First-principles data

1. P2_1/c ZrO2(110) grown on Fm-3m Ir(100): r2SCAN+rVV10 (remark: an idealized interface; this method failed its lab check) inverse areal capacitance of the interface with ions held fixed -0.8 m²/F, clamped-ion EOT penalty -0.3 Å